| crystal | space group | functional | electron effective mass mn* (density of states) [mₑ] | effective density of states in the conduction band at 300 K [cm^-3] | energy difference between the first and second conduction bands [eV] | mh [mₑ] | mdh* [mₑ] | effective valence band density of states (300 K) [cm^-3] |
|---|---|---|---|---|---|---|---|---|
| orthorhombic Ba4B11O20F | Cmc2_1 | r²SCAN | 0.69 | 1.4e+19 | 0.48 | 31 | 20 | 2.2e+21 |
| K2SnI2Br2 | C2/m | r2SCAN+rVV10 | 0.90 | 2.1e+19 | 0.80 | 1.0 | 2.0 | 6.9e+19 |